DFT (r2SCAN) predicts that AuPdF₅ (No. 8) has a magnetization M of 0.00 Bohr magnetons per atom. DFT (r2SCAN) gives Ba₂SiTe₄ (No. 11) a magnetization M of 0.00 Bohr magnetons per atom. HSE06+D3 predicts that CdO (Fm-3m) has a magnetization M of 0.00 Bohr magnetons per atom. DFT (r2SCAN) gives K2BaMo2O8 (R-3m) a magnetization M of 0.00 Bohr magnetons per atom. DFT-PBE predicts that Mn2VF6 (P42/mnm) has a magnetization M of 0.00 Bohr magnetons per atom. DFT (r2SCAN) predicts that Mn₃CuLi₂N₃ (No. 59) has a magnetization M of 0.00 Bohr magnetons per atom. DFT-PBE predicts that GaNb₂Ti (No. 131) has a magnetization M of 0.00 Bohr magnetons per atom. r2SCAN+U gives V₆Zn₂CdO₁₂ (No. 15) a magnetization M of 0.00 Bohr magnetons per atom. r2SCAN+rVV10 predicts that AlKSe₂ (No. 122) has a magnetization M of 0.00 Bohr magnetons per atom. DFT (r2SCAN) gives Rb2FeI4 (P21) a magnetization M of 0.00 Bohr magnetons per atom. DFT (r2SCAN) predicts that BeCa₃ON₂ (No. 123) has a magnetization M of 0.00 Bohr magnetons per atom. r2SCAN+U predicts that Fe₂Ra₂O₅ (No. 139) has a magnetization M of 0.00 Bohr magnetons per atom. DFT-PBE predicts that Ru₃Co₃SrAs₄ (No. 187) has a magnetization M of 0.00 Bohr magnetons per atom. DFT (r2SCAN) predicts that Rh₂Ge₃Te₃ (No. 148) has a magnetization M of 0.00 Bohr magnetons per atom. DFT (r2SCAN) predicts that Os3Be7B7 (Cm) has a magnetization M of 0.00 Bohr magnetons per atom. hybrid DFT (HSE06) gives ZrBa₂GeO₆ (No. 225) a magnetization M of 0.00 Bohr magnetons per atom. DFT (r2SCAN) gives PtBS₃ (No. 162) a magnetization M of 0.00 Bohr magnetons per atom. r2SCAN+rVV10 gives NbRbBr₃ (No. 194) a magnetization M of 0.00 Bohr magnetons per atom. DFT (r2SCAN) predicts that PrPd4Zn2 (I4/mmm) (remark: 4f moments left out) has a magnetization M of 0.00 Bohr magnetons per atom. DFT (r2SCAN) gives Fe₂YH₄ (No. 88) a magnetization M of 0.78 Bohr magnetons per atom. When Fe2YH4 (phase not stated) is measured, the saturation moment per atom is 0.523 μB (4.2 K, nominal hydrogen content). r2SCAN+U gives LiPb2FeO4 (C2) a magnetization M of 0.00 Bohr magnetons per atom. DFT (r2SCAN) predicts that InTlSr₂ (No. 225) has a magnetization M of 0.01 Bohr magnetons per atom. r2SCAN+U gives CrAlBi₂O₆ (No. 7) a magnetization M of 0.00 Bohr magnetons per atom. r2SCAN+U predicts that RuFeSr₂O₆ (No. 225) has a magnetization M of 0.00 Bohr magnetons per atom. DFT (r2SCAN) predicts that SiN2 (Pa-3) has a magnetization M of 0.00 Bohr magnetons per atom. DFT (r2SCAN) predicts that WTiTlO₅F (No. 46) has a magnetization M of 0.00 Bohr magnetons per atom. r2SCAN+U predicts that Co₂KCsO₅ (No. 166) has a magnetization M of 0.00 Bohr magnetons per atom. DFT (r2SCAN) predicts that RhReTa₂ (No. 225) has a magnetization M of 0.00 Bohr magnetons per atom. r2SCAN+rVV10 gives MoSiN₂S (No. 156) a magnetization M of 0.00 Bohr magnetons per atom. DFT (r2SCAN) gives CaGd₄O₁₀B₂ (No. 2) a magnetization M of 0.00 Bohr magnetons per atom. DFT-PBE predicts that ThTl₂Cl₆ (No. 14) has a magnetization M of 0.00 Bohr magnetons per atom. PBE0 predicts that Zr₂HfSi₃O₁₂ (No. 70) has a magnetization M of 0.00 Bohr magnetons per atom.